Computed values

Q: What does DFT (r2SCAN) give for the (110) surface of D03 Fe3Co (space group No. 225)?
A: The work function is 4.88 eV.

Q: What does DFT (r2SCAN) give for the (321) surface of orthorhombic Ca2Ni3Si5 (space group No. 72) (no spin)?
A: The work function is 4.00 eV.

Q: What does DFT (r2SCAN) give for the (101) surface of orthorhombic NbPdB (space group No. 62)?
A: The work function is 4.62 eV.

Q: What does r2SCAN+rVV10 give for the (111) surface of CrB-type ZrPt?
A: The work function is 4.04 eV.

Task: estimate the DFT (r2SCAN) result for the (01-12) surface of trigonal ZnAl2 (space group No. 164).
Answer: work function 4.11 eV

Task: estimate the DFT (r2SCAN) result for the (010) surface of orthorhombic thorium monosilicide (space group No. 62).
Answer: work function 2.89 eV

Q: What does DFT (r2SCAN) give for the (11-21) surface of hexagonal TaBeB (space group No. 187)?
A: The work function is 4.38 eV.

Q: What does DFT (r2SCAN) give for the (100) surface of cubic KPd2 (space group No. 227)?
A: The work function is 3.20 eV.

Q: What does DFT (r2SCAN) give for the (321) surface of tetragonal WMo8 (space group No. 139)?
A: The work function is 3.94 eV.

Task: estimate the DFT (r2SCAN) result for the (231) surface of NiZn4 (space group I4/m) (no spin).
Answer: work function 4.48 eV

Q: What does DFT (PBEsol) give for the (312) surface of tetragonal Hf2Ge (space group No. 140)?
A: The work function is 3.92 eV.

Task: estimate the DFT (r2SCAN) result for the (113) surface of monoclinic Hf3CuGa3 (space group No. 12).
Answer: work function 4.55 eV